Simulation summary

formula, symmetry, case, functional, result
SrMg5Si2, Immm, -, r2SCAN+rVV10, r2SCAN+rVV10 work of adhesion W_ad with α-Al₂O₃(0001) 1.79 J m-2; r2SCAN+rVV10 ratio of work of adhesion on sapphire(0001) to work of cohesion 0.89
Sr2LaSi4, Immm, -, r2SCAN+rVV10, r2SCAN+rVV10 work of adhesion W_ad with α-Al₂O₃(0001) 1.74 J m-2
LuZr, P-6m2, -, r2SCAN+rVV10, r2SCAN+rVV10 work of adhesion W_ad with α-Al₂O₃(0001) 2.81 J m-2; r2SCAN+rVV10 ratio of work of adhesion on sapphire(0001) to work of cohesion 0.86
BaMg5Tl2, Immm, "partner: sapphire(0001), face: (0 1 1)", r2SCAN+rVV10, r2SCAN+rVV10 work of adhesion W_ad with α-Al₂O₃(0001) 1.28 J m-2; r2SCAN+rVV10 ratio of work of adhesion on sapphire(0001) to work of cohesion 0.75
Ti3N, R-3c, -, r2SCAN+rVV10, r2SCAN+rVV10 work of adhesion W_ad with α-Al₂O₃(0001) 2.20 J m-2